Relaxed structures from a DFT study of interstitial H in amorphous In-Mg oxide (In:Mg = 5:1)

They can include metastable forms and reference structures, such as a clean host or a free molecule. Learned potentials proposed many of the starting structures, and made any amorphous part.

A periodic cell (HIn50Mg10O85, charge +1), relaxed in r2SCAN:
146
Lattice="12.3218 0 0 0 12.3218 0 0 0 12.3218" pbc="T T T"
In 3.286 2.929 0.023
In 3.642 7.263 0.092
O 1.686 7.919 0.08
In 12.16 9.901 0.093
Mg 6.899 3.667 0.16
O 3.536 5.107 0.184
O 3.85 10.045 0.319
O 5.544 7.882 0.885
O 10.117 4.217 1.021
O 9.142 7.493 1.013
O 5.428 0.357 1.073
O 7.317 10.221 1.236
O 0.275 11.621 1.222
In 0.004 4.027 1.278
In 7.582 12.291 1.424
O 7.425 2.253 1.456
O 12.168 6.182 1.524
In 7.219 6.596 1.453
In 9.293 9.548 1.69
In 11.109 0.632 1.938
In 3.918 11.413 1.921
O 5.861 4.903 2.021
O 11.497 9.014 1.998
O 3.825 2.784 2.108
O 9.466 11.67 2.136
Mg 10.226 6.089 2.153
In 1.255 7.725 2.166
O 3.33 7.043 2.272
O 2.396 0.318 2.43
In 3.761 4.968 2.365
In 8.953 3.223 2.461
O 0.039 2.227 2.556
In 5.637 1.952 2.682
O 1.765 4.354 2.792
In 4.879 8.383 2.914
O 8.411 5.104 3.04
O 1.911 9.545 2.986
Mg 1.093 11.327 3.103
O 6.804 0.348 3.387
O 9.761 1.589 3.399
In 2.118 2.187 3.374
O 6.695 7.374 3.377
O 4.984 10.402 3.355
O 11.139 4.513 3.819
O 9.254 9.665 3.895
In 6.426 5.141 4.029
O 9.864 7.056 3.972
In 11.229 8.57 4.065
O 11.682 12.058 4.076
O 0.798 7.23 4.196
In 9.54 11.749 4.348
O 6.233 3.02 4.377
In 0.73 5.104 4.451
In 11.215 2.461 4.619
O 4.3 4.965 4.638
In 8.073 8.088 4.838
O 4.083 8.203 4.811
In 6.293 11.299 4.796
O 3.612 1.614 4.859
O 0.915 2.947 5.092
In 9.538 5.288 5.057
In 1.95 9.037 5.068
O 1.929 11.174 5.136
O 9.2 3.275 5.47
O 7.48 5.969 5.649
O 7.999 0.153 5.708
O 12.173 9.311 5.693
Mg 4.448 3.159 5.768
In 3.415 6.518 5.769
O 6.729 9.458 5.779
In 7.479 2.226 5.87
In 12.32 11.405 6.043
In 3.069 0.17 6.286
O 1.677 5.524 6.316
Mg 4.729 9.352 6.348
O 10.264 11.114 6.432
O 4.899 11.453 6.394
O 11.17 1.888 6.734
O 9.157 8.183 6.672
O 10.744 5.245 6.822
O 2.883 8.52 6.947
O 6.035 3.307 7.035
In 0.864 2.492 7.145
O 1.114 0.404 7.239
O 3.031 2.75 7.423
Mg 10.743 9.245 7.404
In 6.483 5.374 7.465
Mg 0.159 5.891 7.601
O 4.356 5.967 7.575
In 9.102 12.318 7.604
In 9.996 3.354 7.704
O 8.355 1.883 7.94
In 7.536 9.117 7.88
In 9.483 6.567 8.102
O 8.422 4.638 8.187
O 11.489 7.471 8.154
O 5.338 9.272 8.249
O 0.015 10.224 8.261
O 0.622 4.115 8.444
In 2.665 4.761 8.355
O 7.276 7.118 8.383
O 7.538 11.184 8.537
In 5.425 11.491 8.547
O 3.345 11.992 8.694
In 3.842 7.767 8.79
H 2.606 9.947 8.752
In 6.955 2.976 9.13
O 1.915 6.697 9.078
O 9.424 9.258 9.144
In 0.102 12.047 9.167
O 5.543 1.328 9.312
In 3.247 1.696 9.334
In 0.628 8.439 9.272
O 6.046 4.812 9.536
O 10.212 12.254 9.489
O 2.606 9.419 9.577
O 0.947 1.497 9.842
O 10.608 3.076 9.769
O 3.132 3.675 10.102
O 9.314 6.339 10.239
Mg 0.263 3.379 10.29
In 6.928 6.66 10.387
In 8.71 10.816 10.399
O 4.693 6.968 10.577
O 5.336 11.134 10.684
In 9.599 1.493 10.833
Mg 4.612 4.799 10.824
O 7.465 8.723 10.931
In 3.152 11.052 10.892
O 8.159 3.036 10.981
O 0.969 11.181 10.995
In 9.652 8.157 11.135
O 11.809 8.237 11.074
In 9.803 4.547 11.203
O 3.218 0.847 11.446
In 5.7 0.853 11.373
O 11.937 4.871 11.415
O 7.904 0.163 11.5
O 5.294 2.937 11.713
Mg 0.268 6.606 11.919
In 0.891 0.778 12.04
O 7.374 5.497 12.045
O 10.002 10.093 11.997
In 5.978 9.643 12.105
O 11.081 1.293 12.25
O 1.231 2.822 12.319

A periodic cell (HIn50Mg10O85, charge +1), relaxed in HSE06:
146
Lattice="12.3218 0 0 0 12.3218 0 0 0 12.3218" pbc="T T T"
O 1.256 2.802 0.02
In 3.306 2.903 0.033
Mg 6.947 3.629 0.089
In 3.67 7.179 0.101
O 1.737 7.841 0.081
In 12.09 9.95 0.103
O 3.588 5.056 0.209
O 3.869 10.107 0.364
O 5.527 7.889 0.895
O 5.455 0.392 1.043
O 10.137 4.232 0.997
O 9.102 7.495 1.014
O 7.311 10.251 1.208
O 0.283 11.649 1.218
In 0.029 4.029 1.278
O 7.468 2.273 1.445
In 7.588 12.307 1.416
O 12.167 6.177 1.522
In 7.194 6.575 1.47
In 9.258 9.553 1.691
In 3.992 11.47 1.948
In 11.12 0.639 1.957
O 11.439 9.026 1.965
O 3.832 2.758 2.123
O 5.848 4.9 2.09
Mg 10.221 6.109 2.146
O 9.46 11.689 2.142
In 1.283 7.695 2.153
O 3.342 7.014 2.283
In 8.989 3.248 2.442
In 3.767 4.943 2.397
O 2.434 0.291 2.499
In 5.689 2.01 2.644
O 0.05 2.235 2.555
O 1.776 4.35 2.795
In 4.878 8.363 2.926
O 8.417 5.105 3.036
O 1.822 9.504 3.021
Mg 1.107 11.312 3.101
O 6.747 0.343 3.357
O 9.785 1.62 3.392
In 2.125 2.171 3.398
O 6.701 7.379 3.382
O 4.993 10.377 3.353
O 11.143 4.532 3.831
O 9.25 9.669 3.886
O 9.863 7.071 3.979
In 11.243 8.575 4.024
In 6.433 5.131 4.064
O 11.682 12.028 4.066
O 0.769 7.22 4.171
In 9.556 11.739 4.346
O 6.232 3.009 4.381
In 0.74 5.112 4.442
In 11.213 2.504 4.619
O 4.309 4.957 4.673
In 8.084 8.095 4.837
O 4.058 8.182 4.807
In 6.293 11.296 4.784
O 3.544 1.617 4.945
O 0.916 2.972 5.075
In 9.543 5.307 5.057
In 1.921 9.003 5.084
O 1.925 11.132 5.174
O 9.189 3.303 5.461
O 8.007 0.162 5.67
O 7.479 5.969 5.66
O 12.14 9.297 5.684
Mg 4.436 3.151 5.798
In 3.43 6.505 5.795
O 6.74 9.455 5.766
In 7.492 2.235 5.855
In 12.315 11.388 6.027
In 3.061 0.122 6.318
O 1.665 5.556 6.301
Mg 4.73 9.341 6.325
O 10.266 11.136 6.439
O 4.913 11.428 6.369
O 11.194 1.969 6.709
O 9.139 8.181 6.692
O 10.724 5.27 6.831
O 2.891 8.511 6.942
O 6.056 3.309 7.027
In 0.892 2.514 7.114
O 1.06 0.413 7.229
Mg 10.741 9.235 7.404
O 3.026 2.814 7.457
In 6.489 5.37 7.479
Mg 0.152 5.902 7.588
O 4.356 5.974 7.6
In 9.066 12.302 7.592
In 9.999 3.368 7.694
O 8.37 1.879 7.914
In 7.524 9.1 7.876
In 9.479 6.568 8.124
O 8.432 4.636 8.193
O 11.479 7.467 8.187
O 5.336 9.26 8.229
O 0.006 10.212 8.28
O 0.637 4.128 8.431
In 2.663 4.786 8.393
O 7.283 7.107 8.404
O 7.522 11.166 8.523
In 5.408 11.471 8.526
O 3.359 12.058 8.573
In 3.83 7.784 8.793
H 2.601 9.986 8.763
In 6.973 2.966 9.105
O 1.913 6.729 9.082
In 0.096 12.051 9.143
O 9.4 9.25 9.165
O 5.566 1.321 9.3
In 3.27 1.712 9.323
In 0.614 8.445 9.297
O 6.061 4.787 9.53
O 10.197 12.256 9.471
O 2.61 9.46 9.582
O 10.631 3.07 9.757
O 0.934 1.484 9.853
O 3.142 3.672 10.12
Mg 0.287 3.381 10.261
O 9.319 6.327 10.276
In 6.903 6.663 10.395
In 8.7 10.819 10.387
O 4.683 6.955 10.565
O 5.292 11.113 10.657
In 9.613 1.487 10.817
Mg 4.655 4.758 10.842
O 8.204 3.046 10.948
O 7.44 8.715 10.943
In 3.127 11.042 10.954
O 0.95 11.19 10.999
In 9.633 8.157 11.145
O 11.81 8.262 11.109
In 9.874 4.533 11.176
In 5.696 0.824 11.339
O 3.232 0.837 11.4
O 11.985 4.863 11.408
O 7.903 0.164 11.476
O 5.311 2.9 11.717
Mg 0.267 6.613 11.925
In 0.847 0.795 12.005
O 9.964 10.094 11.992
O 7.238 5.503 12.055
In 5.962 9.641 12.111
O 11.057 1.28 12.259

A periodic cell (HIn50Mg10O85, charge +1), relaxed in r2SCAN:
146
Lattice="12.3218 0 0 0 12.3218 0 0 0 12.3218" pbc="T T T"
In 3.565 7.445 0.023
O 3.451 5.195 0.104
Mg 6.85 3.703 0.194
O 1.565 7.999 0.215
In 1.188 0.657 0.295
In 12.26 9.747 0.253
O 3.826 9.993 0.283
O 10.115 4.128 0.943
O 5.518 7.885 0.89
O 9.137 7.49 1.006
O 5.368 0.328 1.126
In 0.009 4.006 1.16
O 7.311 10.202 1.27
In 7.21 6.627 1.416
O 7.355 2.257 1.473
O 12.144 6.138 1.513
O 0.101 11.485 1.466
In 7.515 12.279 1.499
In 9.308 9.531 1.714
In 10.96 0.624 1.767
In 3.884 11.318 1.896
O 3.792 2.818 1.982
O 5.857 4.921 1.973
O 11.453 8.892 2.1
O 2.328 0.309 2.213
O 0.132 2.102 2.243
Mg 10.224 6.119 2.153
O 3.306 7.076 2.238
O 9.41 11.638 2.223
In 3.752 5.013 2.261
In 1.223 7.678 2.262
In 8.903 3.255 2.432
In 5.544 1.946 2.72
O 1.742 4.38 2.694
In 4.877 8.362 2.923
O 8.424 5.144 2.995
O 1.858 9.57 3.017
In 2.129 2.235 3.24
Mg 1.019 11.369 3.236
O 9.786 1.628 3.253
O 6.749 0.383 3.436
O 6.705 7.376 3.371
O 4.958 10.392 3.368
O 11.134 4.409 3.792
In 6.426 5.176 3.99
O 9.896 7.018 4.022
O 9.281 9.642 3.951
In 11.225 8.557 4.203
O 6.263 3.064 4.346
O 0.769 7.224 4.276
O 11.681 12.297 4.31
In 0.698 5.079 4.386
In 9.618 11.707 4.425
O 3.718 1.663 4.644
In 11.218 2.312 4.597
O 4.298 5.005 4.574
O 4.066 8.206 4.809
In 6.324 11.264 4.787
O 0.935 2.901 4.903
In 8.091 8.048 4.857
In 9.577 5.227 5.059
In 1.944 9.105 5.098
O 1.902 11.244 5.11
O 9.235 3.215 5.447
O 7.518 5.951 5.63
O 8.02 0.141 5.695
Mg 4.495 3.221 5.689
In 7.485 2.225 5.848
In 3.374 6.52 5.758
O 6.731 9.432 5.771
O 12.202 9.434 5.761
In 3.157 0.237 6.105
O 1.667 5.425 6.261
Mg 4.718 9.336 6.347
In 0.052 11.535 6.3
O 4.909 11.463 6.364
O 10.284 11.147 6.524
O 11.284 1.955 6.731
O 9.198 8.215 6.683
O 10.79 5.264 6.841
O 2.842 8.518 6.934
In 0.97 2.667 6.97
O 6.061 3.324 7.007
O 1.371 0.623 7.113
O 3.153 2.844 7.327
In 6.494 5.399 7.446
O 4.383 6.033 7.543
Mg 10.748 9.318 7.495
In 9.021 12.296 7.634
In 10.044 3.34 7.706
Mg 0.235 5.942 7.654
O 8.373 1.897 7.915
In 7.548 9.116 7.867
In 9.537 6.585 8.092
O 8.463 4.637 8.179
O 11.554 7.559 8.162
O 5.344 9.271 8.23
In 2.729 4.793 8.338
O 0.678 4.091 8.449
O 7.327 7.124 8.369
O 12.274 10.442 8.439
O 7.493 11.158 8.548
In 5.414 11.453 8.549
H 1.11 0.969 8.627
O 3.405 12.033 8.738
In 3.779 7.86 8.815
O 1.882 6.648 8.972
In 6.994 3.018 9.119
In 3.482 1.742 9.225
O 9.408 9.301 9.174
O 5.639 1.339 9.324
In 0.731 8.547 9.26
O 0.853 1.316 9.536
O 6.053 4.843 9.5
O 9.95 12.246 9.585
O 10.594 3.029 9.795
In 11.983 11.909 9.889
O 3.205 3.659 10.042
O 2.599 9.16 9.962
Mg 0.26 3.261 10.248
O 9.34 6.364 10.23
In 6.926 6.704 10.365
In 8.55 10.776 10.497
O 4.705 6.996 10.576
In 3.127 11.006 10.723
O 5.362 11.136 10.7
Mg 4.64 4.892 10.817
In 9.493 1.517 10.915
O 7.464 8.771 10.95
O 8.134 3.085 11
In 9.705 8.19 11.111
O 11.829 8.241 11.053
In 9.818 4.562 11.16
O 1.026 11.212 11.317
O 3.255 0.847 11.411
In 5.631 0.855 11.423
O 11.982 4.84 11.377
O 7.839 0.173 11.603
O 5.285 2.97 11.687
Mg 0.261 6.604 11.907
O 11.174 0.944 11.997
O 7.332 5.525 12.009
O 10.035 10.095 12.029
O 1.202 2.711 12.124
In 5.952 9.654 12.134
In 3.252 3.001 12.205

A periodic cell (HIn50Mg10O85, charge +1), relaxed in HSE06:
146
Lattice="12.3218 0 0 0 12.3218 0 0 0 12.3218" pbc="T T T"
Mg 6.945 3.658 0.127
In 3.59 7.299 0.051
O 3.517 5.126 0.153
O 1.632 7.931 0.195
In 12.179 9.786 0.27
O 3.837 10.133 0.279
In 1.043 0.703 0.368
O 10.152 4.21 0.914
O 5.469 7.916 0.904
O 9.04 7.469 0.987
O 5.428 0.412 1.069
In 0.057 3.998 1.146
O 7.282 10.235 1.221
In 7.134 6.586 1.426
O 7.465 2.285 1.461
O 12.155 6.124 1.501
O 0.055 11.466 1.517
In 7.526 12.295 1.485
In 9.238 9.521 1.709
In 10.937 0.604 1.896
In 3.982 11.442 1.867
O 3.796 2.768 2.007
O 11.355 8.839 2.03
O 5.836 4.86 2.063
Mg 10.213 6.166 2.116
O 2.326 0.281 2.204
O 0.194 2.066 2.179
In 1.242 7.63 2.241
In 3.747 4.96 2.313
O 3.308 7.024 2.266
O 9.363 11.636 2.28
In 9.002 3.312 2.408
In 5.652 2.058 2.632
O 1.741 4.348 2.706
In 4.85 8.359 2.931
O 8.409 5.15 2.982
O 1.702 9.494 3.078
Mg 1.05 11.339 3.245
O 9.797 1.685 3.287
In 2.139 2.193 3.283
O 4.927 10.39 3.333
O 6.681 0.385 3.393
O 6.678 7.367 3.371
O 11.115 4.391 3.805
O 9.277 9.614 3.939
In 6.427 5.157 4.034
O 9.886 7.016 4.016
In 11.242 8.542 4.132
O 0.715 7.182 4.241
O 11.636 12.285 4.311
O 6.244 3.041 4.369
In 0.684 5.062 4.38
In 9.597 11.647 4.469
O 4.301 4.987 4.613
In 11.174 2.338 4.675
O 3.602 1.641 4.777
In 8.089 8.037 4.842
O 4.032 8.182 4.799
In 6.286 11.274 4.753
O 0.896 2.901 4.896
In 9.584 5.245 5.064
In 1.893 9.062 5.127
O 1.886 11.202 5.148
O 9.221 3.247 5.48
O 7.518 5.952 5.639
O 8.006 0.144 5.682
Mg 4.483 3.195 5.71
O 6.742 9.435 5.729
O 12.142 9.408 5.74
In 7.493 2.228 5.848
In 3.376 6.499 5.778
In 3.128 0.171 6.216
O 1.647 5.442 6.242
Mg 4.72 9.31 6.31
O 4.909 11.407 6.324
In 0.038 11.513 6.271
O 10.273 11.16 6.549
O 9.181 8.204 6.688
O 11.307 2.022 6.759
O 10.779 5.284 6.854
O 2.841 8.494 6.918
In 1.02 2.695 6.957
O 6.088 3.332 7.002
O 1.296 0.631 7.11
O 3.164 2.922 7.364
In 6.485 5.403 7.449
Mg 10.746 9.287 7.474
Mg 0.243 5.941 7.648
O 4.379 6.056 7.562
In 9.007 12.298 7.649
In 10.058 3.36 7.717
In 7.549 9.106 7.835
O 8.411 1.901 7.908
In 9.532 6.587 8.117
O 8.484 4.641 8.195
O 11.538 7.537 8.206
O 5.351 9.251 8.191
In 2.76 4.833 8.419
O 7.342 7.122 8.369
O 12.272 10.395 8.403
O 0.73 4.105 8.456
O 7.501 11.135 8.53
In 5.418 11.416 8.501
H 1.102 1.015 8.629
O 3.468 12.153 8.563
In 3.753 7.906 8.822
O 1.881 6.69 8.991
In 7.06 3.049 9.106
In 3.631 1.814 9.186
O 9.399 9.277 9.191
O 5.741 1.358 9.29
In 0.713 8.542 9.287
O 0.814 1.307 9.54
O 6.073 4.84 9.471
O 9.982 12.233 9.606
O 10.647 3.008 9.794
In 12.028 11.88 9.79
O 2.569 9.297 9.862
O 3.3 3.685 10.073
Mg 0.319 3.241 10.231
O 9.312 6.34 10.291
In 6.89 6.747 10.345
In 8.548 10.767 10.487
O 4.672 7.014 10.558
O 5.348 11.122 10.631
In 3.111 11.069 10.75
In 9.53 1.504 10.935
Mg 4.798 4.862 10.922
O 7.433 8.785 10.947
O 8.223 3.125 10.985
In 9.948 4.543 11.116
In 9.686 8.184 11.117
O 11.825 8.263 11.094
O 3.366 0.867 11.272
O 0.972 11.279 11.348
In 5.675 0.829 11.352
O 12.065 4.834 11.362
O 7.86 0.174 11.575
O 5.348 2.927 11.709
Mg 0.277 6.614 11.909
O 6.946 5.545 11.994
O 9.986 10.079 12.04
O 1.259 2.698 12.102
In 5.907 9.656 12.114
O 11.106 1.035 12.162
In 3.309 2.946 12.197

A periodic cell (HIn50Mg10O85, charge +1), relaxed in r2SCAN:
146
Lattice="12.3218 0 0 0 12.3218 0 0 0 12.3218" pbc="T T T"
O 3.555 5.115 0.14
In 12.091 9.957 0.091
Mg 6.858 3.653 0.161
O 1.626 7.784 0.156
O 3.825 10.028 0.321
O 5.509 7.868 0.861
O 9.145 7.499 1.035
O 5.381 0.326 1.148
O 10.034 4.163 1.08
O 7.296 10.204 1.241
O 0.285 11.681 1.162
In 12.256 3.985 1.256
In 7.545 12.285 1.305
O 7.355 2.194 1.407
In 7.21 6.629 1.422
O 12.125 6.134 1.667
In 9.279 9.559 1.696
In 11.128 0.732 1.858
In 3.833 11.357 1.912
O 9.484 11.747 1.927
O 5.923 4.93 2.001
O 11.492 9.086 2.027
O 3.885 2.793 2.076
Mg 10.188 6.061 2.23
In 1.281 7.717 2.215
In 3.819 4.978 2.285
O 3.349 7.035 2.293
O 2.388 0.342 2.46
O 0.051 2.269 2.58
In 8.719 3.239 2.552
In 5.622 1.848 2.766
O 1.831 4.37 2.789
In 4.867 8.385 2.913
O 1.948 9.572 2.965
Mg 1.058 11.334 3.019
O 8.47 5.196 3.077
In 2.174 2.229 3.335
O 7.029 0.241 3.418
O 9.773 1.671 3.354
O 6.703 7.417 3.372
O 4.953 10.408 3.379
O 11.181 4.576 3.889
O 9.221 9.792 3.899
In 6.487 5.173 4.021
O 9.885 7.139 4.018
In 9.309 11.955 4.037
O 11.532 12.04 3.984
O 6.747 3.014 4.106
In 11.223 8.675 4.087
O 0.803 7.31 4.249
In 0.777 5.148 4.412
In 11.241 2.534 4.597
O 4.415 4.872 4.635
O 3.862 1.624 4.742
In 6.318 11.23 4.787
In 8.105 8.123 4.855
O 4.077 8.201 4.856
O 1.91 11.263 5.006
O 0.996 2.898 5.073
In 9.591 5.352 5.114
In 1.961 9.096 5.081
O 9.298 3.323 5.516
O 7.525 6.025 5.648
In 3.495 6.453 5.697
O 12.157 9.46 5.706
O 8.196 0.121 5.768
O 6.742 9.443 5.805
In 7.589 2.232 5.874
Mg 4.396 3.167 5.855
In 12.301 11.602 5.854
In 3.127 0.183 6.16
O 1.752 5.503 6.259
Mg 4.726 9.375 6.39
O 4.937 11.477 6.38
O 11.215 1.897 6.709
O 9.263 8.276 6.696
O 6.083 3.309 6.91
O 10.816 5.316 6.862
O 2.845 8.792 7.004
In 0.892 2.472 7.145
O 1.215 0.386 7.17
O 10.869 11.271 7.308
O 3.078 2.701 7.375
In 6.54 5.383 7.448
O 4.409 6.005 7.526
Mg 10.956 9.217 7.512
Mg 0.271 5.933 7.628
In 9.174 0.013 7.681
In 10.055 3.393 7.716
O 8.39 1.9 7.94
In 7.602 9.122 7.906
H 1.434 9.88 7.883
In 9.562 6.604 8.145
O 8.462 4.663 8.154
In 2.742 4.716 8.324
O 11.594 7.478 8.314
O 5.397 9.279 8.259
O 0.669 4.1 8.423
O 7.349 7.122 8.379
O 0.578 9.983 8.358
O 7.574 11.186 8.528
In 5.442 11.478 8.566
O 3.357 11.915 8.737
In 3.84 7.841 8.787
O 1.968 6.587 8.927
In 0.003 11.982 9
In 6.955 2.934 9.123
O 9.491 9.266 9.204
O 5.537 1.306 9.296
In 3.21 1.619 9.316
O 6.054 4.763 9.477
In 0.805 8.234 9.602
O 10.187 12.272 9.649
O 0.901 1.461 9.723
O 10.591 3.119 9.78
O 3.153 3.613 10.061
O 2.721 8.954 10.158
Mg 0.236 3.385 10.277
O 9.323 6.333 10.259
In 6.926 6.639 10.366
In 8.691 10.826 10.426
O 4.743 6.877 10.53
In 3.087 10.899 10.749
O 5.328 11.118 10.697
Mg 4.619 4.781 10.784
In 9.577 1.532 10.873
O 7.448 8.716 10.928
O 0.852 11.158 10.891
O 8.128 3.039 10.977
In 9.614 8.155 11.159
O 11.756 8.201 11.214
In 9.741 4.553 11.267
O 3.179 0.789 11.422
In 5.583 0.824 11.39
O 7.834 0.176 11.466
O 11.899 4.853 11.482
O 5.27 2.915 11.685
In 0.891 0.763 11.888
O 7.406 5.48 12.031
O 9.96 10.095 12.016
Mg 0.128 6.577 12.106
In 5.948 9.634 12.101
O 11.128 1.415 12.214
O 1.223 2.808 12.284
In 3.267 2.932 12.319
In 3.607 7.323 12.292

A periodic cell (HIn50Mg10O85, charge +1), relaxed in HSE06:
146
Lattice="12.3218 0 0 0 12.3218 0 0 0 12.3218" pbc="T T T"
O 1.276 2.773 0.001
In 3.311 2.9 0.035
In 3.655 7.191 0.037
Mg 6.915 3.634 0.098
O 1.7 7.716 0.128
In 12.039 10 0.085
O 3.622 5.045 0.201
O 3.85 10.114 0.325
O 5.507 7.882 0.881
O 10.126 4.239 1.014
O 9.108 7.499 1.039
O 5.439 0.385 1.117
O 7.298 10.236 1.188
O 0.308 11.683 1.161
In 0.03 4.006 1.262
In 7.578 12.296 1.285
O 7.444 2.262 1.44
In 7.188 6.602 1.457
O 12.146 6.147 1.634
In 9.247 9.56 1.688
In 11.17 0.714 1.883
In 3.907 11.431 1.902
O 9.497 11.759 1.923
O 11.43 9.093 1.986
O 3.886 2.754 2.127
O 5.905 4.905 2.087
Mg 10.209 6.106 2.208
In 1.31 7.689 2.186
O 3.364 7.006 2.296
In 8.931 3.282 2.424
In 3.817 4.943 2.371
O 2.414 0.315 2.497
O 0.058 2.276 2.581
In 5.719 1.928 2.684
O 1.82 4.358 2.794
In 4.876 8.368 2.923
O 1.868 9.526 2.989
Mg 1.09 11.31 3.026
O 8.459 5.136 3.079
O 9.797 1.683 3.342
O 4.982 10.399 3.325
O 7.035 0.246 3.388
In 2.171 2.193 3.397
O 6.713 7.407 3.38
O 11.166 4.588 3.879
O 9.206 9.796 3.878
O 9.867 7.141 4.009
In 11.226 8.666 4.033
In 9.304 11.957 4.024
O 11.527 12.025 3.984
In 6.478 5.128 4.068
O 0.764 7.291 4.204
O 6.341 2.958 4.361
In 0.773 5.149 4.421
In 11.223 2.563 4.608
O 4.38 4.934 4.67
In 8.106 8.128 4.847
O 4.067 8.202 4.827
In 6.303 11.232 4.752
O 3.641 1.594 4.901
O 0.953 2.96 5.063
In 9.579 5.356 5.106
In 1.925 9.047 5.078
O 1.898 11.193 5.081
O 9.238 3.335 5.477
O 8.191 0.147 5.744
O 7.514 6.003 5.66
O 12.112 9.419 5.687
Mg 4.487 3.131 5.797
In 3.486 6.496 5.771
O 6.752 9.447 5.777
In 12.277 11.552 5.846
In 7.569 2.238 5.902
In 3.089 0.109 6.278
O 1.72 5.559 6.256
O 4.949 11.437 6.342
Mg 4.731 9.351 6.359
O 11.22 1.984 6.693
O 9.227 8.258 6.708
O 10.79 5.329 6.857
O 6.104 3.313 7.014
O 2.86 8.657 6.959
In 0.922 2.507 7.105
O 1.108 0.401 7.172
O 10.814 11.263 7.266
O 3.076 2.787 7.418
In 6.54 5.383 7.484
Mg 10.921 9.209 7.492
Mg 0.26 5.939 7.626
O 4.415 6.017 7.575
In 9.141 0 7.66
In 10.054 3.407 7.708
O 8.413 1.896 7.945
In 7.58 9.104 7.896
H 1.381 9.927 7.905
O 8.48 4.668 8.176
In 9.553 6.604 8.161
O 5.388 9.267 8.231
O 11.578 7.481 8.322
O 0.518 10.009 8.348
O 0.679 4.111 8.408
In 2.743 4.737 8.356
O 7.351 7.114 8.412
O 7.565 11.168 8.515
In 5.436 11.466 8.522
O 3.38 12.018 8.564
In 3.828 7.845 8.809
O 1.958 6.599 8.966
In 12.307 12.018 8.985
In 6.973 2.937 9.118
O 9.461 9.25 9.216
O 5.569 1.303 9.29
In 3.245 1.665 9.301
O 6.086 4.759 9.518
In 0.789 8.253 9.59
O 10.183 12.269 9.626
O 0.913 1.462 9.747
O 10.638 3.104 9.764
O 2.68 9.063 10.039
O 3.161 3.626 10.1
Mg 0.295 3.385 10.242
O 9.343 6.325 10.293
In 6.905 6.647 10.391
In 8.686 10.824 10.408
O 4.718 6.873 10.548
O 5.299 11.102 10.644
Mg 4.651 4.751 10.812
In 3.075 10.919 10.781
In 9.608 1.525 10.853
O 7.429 8.707 10.939
O 0.833 11.182 10.886
O 8.2 3.059 10.966
In 9.86 4.539 11.201
In 9.607 8.155 11.166
O 11.772 8.226 11.23
In 5.598 0.79 11.346
O 7.846 0.183 11.448
O 3.207 0.762 11.368
O 11.993 4.842 11.455
O 5.302 2.868 11.708
In 0.872 0.774 11.868
O 9.932 10.094 12.001
O 7.286 5.499 12.058
Mg 0.164 6.583 12.074
In 5.928 9.63 12.093
O 11.114 1.393 12.233
